Simulation summary

TaIr$_5$ in C2/m, #12; r²SCAN; E$_f$: -0.39 eV per atom